{"formula": "non-crystalline (Ta2O5)0.481(ZrO2)0.4(SiO2)0.119", "xc": "r²SCAN+rVV10", "remark": "a learned potential made the glass; this method failed its lab check; its conductivities tend to be low", "Allen-Feldman thermal conductivity (100 K) [W/(m K)]": 0.386, "Allen-Feldman thermal conductivity (150 K) [W/(m K)]": 0.526, "Allen-Feldman thermal conductivity (200 K) [W/(m K)]": 0.628, "Allen-Feldman thermal conductivity (250 K) [W/(m K)]": 0.702, "Allen-Feldman thermal conductivity (400 K) [W/(m K)]": 0.829, "Allen-Feldman thermal conductivity (500 K) [W/(m K)]": 0.872}
{"formula": "amorphous Ge28Se37S35", "xc": "r²SCAN+rVV10", "remark": "a learned potential made the glass; this method failed its lab check; its conductivities tend to be low", "Allen-Feldman thermal conductivity (100 K) [W/(m K)]": 0.127, "Allen-Feldman thermal conductivity (150 K) [W/(m K)]": 0.138, "Allen-Feldman thermal conductivity (200 K) [W/(m K)]": 0.144, "Allen-Feldman thermal conductivity (250 K) [W/(m K)]": 0.147, "Allen-Feldman thermal conductivity (400 K) [W/(m K)]": 0.151, "Allen-Feldman thermal conductivity (500 K) [W/(m K)]": 0.152}
{"formula": "non-crystalline Hf0.58Al0.42O0.99N0.533", "xc": "r²SCAN+rVV10", "remark": "a learned potential made the glass; this method failed its lab check; its conductivities tend to be low", "Allen-Feldman thermal conductivity (600 K) [W/(m K)]": 0.991}
{"formula": "amorphous Ge23In17Se60", "xc": "r²SCAN+rVV10", "remark": "a learned potential made the glass; this method failed its lab check; its conductivities tend to be low", "Allen-Feldman thermal conductivity (600 K) [W/(m K)]": 0.187}
{"formula": "non-crystalline ZrO0.8N0.8", "xc": "r²SCAN+rVV10", "remark": "a learned potential made the glass; this method failed its lab check; its conductivities tend to be low", "Allen-Feldman thermal conductivity (100 K) [W/(m K)]": 0.487, "Allen-Feldman thermal conductivity (150 K) [W/(m K)]": 0.688, "Allen-Feldman thermal conductivity (200 K) [W/(m K)]": 0.830, "Allen-Feldman thermal conductivity (250 K) [W/(m K)]": 0.929, "Allen-Feldman thermal conductivity (400 K) [W/(m K)]": 1.08, "Allen-Feldman thermal conductivity (500 K) [W/(m K)]": 1.13}
{"formula": "amorphous In85Ge15 oxide", "xc": "r²SCAN+rVV10", "remark": "a learned potential made the glass; this method failed its lab check; its conductivities tend to be low", "Allen-Feldman thermal conductivity (100 K) [W/(m K)]": 0.425, "Allen-Feldman thermal conductivity (150 K) [W/(m K)]": 0.553, "Allen-Feldman thermal conductivity (200 K) [W/(m K)]": 0.640, "Allen-Feldman thermal conductivity (250 K) [W/(m K)]": 0.700, "Allen-Feldman thermal conductivity (400 K) [W/(m K)]": 0.788, "Allen-Feldman thermal conductivity (500 K) [W/(m K)]": 0.814}
{"formula": "non-crystalline Ge40Te8Se52", "xc": "r²SCAN+rVV10", "remark": "a learned potential made the glass; this method failed its lab check; its conductivities tend to be low", "Allen-Feldman thermal conductivity (100 K) [W/(m K)]": 0.146, "Allen-Feldman thermal conductivity (150 K) [W/(m K)]": 0.155, "Allen-Feldman thermal conductivity (200 K) [W/(m K)]": 0.159, "Allen-Feldman thermal conductivity (250 K) [W/(m K)]": 0.162, "Allen-Feldman thermal conductivity (400 K) [W/(m K)]": 0.164, "Allen-Feldman thermal conductivity (500 K) [W/(m K)]": 0.165}
{"formula": "amorphous In74Zn26 oxide", "xc": "r²SCAN+rVV10", "remark": "a learned potential made the glass; this method failed its lab check; its conductivities tend to be low", "Allen-Feldman thermal conductivity (600 K) [W/(m K)]": 0.886}
{"formula": "non-crystalline (In2O3)0.492(Ga2O3)0.203(MgO)0.305", "xc": "r²SCAN+rVV10", "remark": "a learned potential made the glass; this method failed its lab check; its conductivities tend to be low", "Allen-Feldman thermal conductivity (600 K) [W/(m K)]": 0.912}
{"formula": "amorphous ZrSiO4", "xc": "r²SCAN+rVV10", "remark": "a learned potential made the glass; this method failed its lab check; its conductivities tend to be low", "Allen-Feldman thermal conductivity (600 K) [W/(m K)]": 0.917}
{"formula": "non-crystalline (ZnO)0.787(SiO2)0.149(In2O3)0.064", "xc": "r²SCAN+rVV10", "remark": "a learned potential made the glass; this method failed its lab check; its conductivities tend to be low", "Allen-Feldman thermal conductivity (600 K) [W/(m K)]": 0.791}
{"formula": "non-crystalline Ge46Se54", "xc": "r²SCAN+rVV10", "remark": "a learned potential made the glass; this method failed its lab check; its conductivities tend to be low", "Allen-Feldman thermal conductivity (100 K) [W/(m K)]": 0.172, "Allen-Feldman thermal conductivity (150 K) [W/(m K)]": 0.185, "Allen-Feldman thermal conductivity (200 K) [W/(m K)]": 0.190, "Allen-Feldman thermal conductivity (250 K) [W/(m K)]": 0.193, "Allen-Feldman thermal conductivity (400 K) [W/(m K)]": 0.196, "Allen-Feldman thermal conductivity (500 K) [W/(m K)]": 0.197}
{"formula": "amorphous In84Si10Sn6 oxide", "xc": "r²SCAN+rVV10", "remark": "a learned potential made the glass; this method failed its lab check; its conductivities tend to be low", "Allen-Feldman thermal conductivity (600 K) [W/(m K)]": 0.820}
{"formula": "non-crystalline (HfO2)0.718(Sc2O3)0.282", "xc": "r²SCAN+rVV10", "remark": "a learned potential made the glass; this method failed its lab check; its conductivities tend to be low", "Allen-Feldman thermal conductivity (100 K) [W/(m K)]": 0.423, "Allen-Feldman thermal conductivity (150 K) [W/(m K)]": 0.608, "Allen-Feldman thermal conductivity (200 K) [W/(m K)]": 0.746, "Allen-Feldman thermal conductivity (250 K) [W/(m K)]": 0.844, "Allen-Feldman thermal conductivity (400 K) [W/(m K)]": 0.998, "Allen-Feldman thermal conductivity (500 K) [W/(m K)]": 1.04}
{"formula": "non-crystalline (SiO2)0.895(Al2O3)0.105", "xc": "r²SCAN+rVV10", "remark": "a learned potential made the glass; this method failed its lab check; its conductivities tend to be low", "Allen-Feldman thermal conductivity (600 K) [W/(m K)]": 1.14}
{"formula": "amorphous As15Ge6S79", "xc": "r²SCAN+rVV10", "remark": "a learned potential made the glass; this method failed its lab check; its conductivities tend to be low", "Allen-Feldman thermal conductivity (100 K) [W/(m K)]": 0.143, "Allen-Feldman thermal conductivity (150 K) [W/(m K)]": 0.155, "Allen-Feldman thermal conductivity (200 K) [W/(m K)]": 0.161, "Allen-Feldman thermal conductivity (250 K) [W/(m K)]": 0.164, "Allen-Feldman thermal conductivity (400 K) [W/(m K)]": 0.168, "Allen-Feldman thermal conductivity (500 K) [W/(m K)]": 0.169}